Computed values

crystal; symmetry; case; functional; result
La2Au4CuGa3; P-4m2; Co substituting for Au (site 2 of 3), 1 in 16; r2SCAN meta-GGA; "D(E) averaged from about 0.4 eV below to about 0.4 eV above EF 0.539 states/eV per atom; spin polarisation in the vicinity of the Fermi level -1.21 %; cell spin magnetic moment 1.271 Bohr magnetons"
strontium iron chromium oxide (SrFeCr2O8); P-3, no. 147; F_{O} (1-fold site), on 1 of 24 sublattice sites; r2SCAN meta-GGA; ΔE_sub -0.9 eV
lithium palladium bromide (Li2PdBr6); P-31m, no. 162; -; rVV10; "Hill shear modulus 5.69 GPa; polycrystalline Young's modulus (Hill) 15.44 GPa; single-crystal elastic constant C11 41.74 GPa; single-crystal elastic constant C12 12.10 GPa; single-crystal elastic constant C13 7.95 GPa"
Ag2Al6AsP3Te4; Fmm2, no. 42; -; r2SCAN meta-GGA; electron effective mass m* 0.40 m₀